With r²SCAN, we obtain for the (201) IrSbTe surface [#198] a surface energy per unit area of 1.3 J/m².
With r²SCAN, we obtain for the (111) PdCuTe$_4$ surface [#10] a work function φ of 4.6 eV.
With r²SCAN, we obtain for RuPdAl2 [P4/mmm] a bulk modulus B$_0$ of 195 GPa.
With PET-MAD, on structures that it relaxed and DFT didn't, we obtain for the (001) CuPd$_2$Ta surface [#59] (remark: on (001), O next to Ta, H to Pd and Ta) a dissociation barrier of adsorbed H$_2$O (MLIP, on MLIP-relaxed structures) of 0.66 eV, an E$_{TS}$ for H$_2$O dissociation (relaxed and evaluated with an ML potential) of -0.01 eV and a dissociative adsorption energy of H$_2$O with fragments on neighboring sites, relaxed and evaluated with a machine-learned potential of -0.91 eV.
Calculations on double perovskite NbScCa$_2$O$_6$ with HSE06 yield a calculated E$_g$ of 4.9 eV.
Calculations on the (20$\bar{1}$) Al$_{24}$Ga$_7$SbN$_{32}$ surface [#8] with r²SCAN (remark: may be polar) yield a surface energy per unit area of 2.5 J/m².
With r²SCAN, we obtain for Ru$_{16}$MnSi$_{15}$ [#225] (remark: the magnetic order is undecided) a net magnetic moment μ of 0.1 Bohr magnetons per atom.
With r²SCAN, we obtain for Al$_5$CuRh$_6$ [#65] a net magnetic moment μ of 0.0 Bohr magnetons per atom.
Calculations on ordered AlSb$_{0.5}$P$_{0.5}$ [#122] with HSE06+D3 yield a net magnetic moment μ of 0.0 Bohr magnetons per atom.
With DD-RSH-CAM with spin-orbit coupling, we obtain for Y3GaO6 [Cmc21] a calculated bandgap difference (lowest direct − fundamental, DD-RSH-CAM) of 0.11 eV.
Calculations on B11 ZrAg [P4/nmm] with r²SCAN yield an E$_f$ of -0.1 eV per atom.
With r²SCAN+rVV10, we obtain for Ac$_4$PbSe$_3$ [#139] (remark: 91% if the elements aren't told apart) a largest {hkl} Wulff area fraction of 63 %.
With r²SCAN+U, we obtain for VNiLiO$_4$ [#95] a calculated direct gap E$_g$^dir of 2.77 eV.
Calculations on Al$_5$C$_3$N [#186] with HSE06 yield a net magnetic moment μ of 0.0 Bohr magnetons per atom.
With r²SCAN, we obtain for B$_4$PF$_9$ [#62] a modulus of rigidity (G) of 5 GPa and a Young's modulus of 11 GPa.
Calculations on VRh$_2$Te$_2$ [#55] with r²SCAN+rVV10 yield a theoretical density of 8.48 g/cm³, an energy above the lowest-energy combination of other phases of 128 meV/atom, an E$_{coh}$ per atom of 4.69 eV per atom and a N(E$_F$) of 0.68 per eV per atom.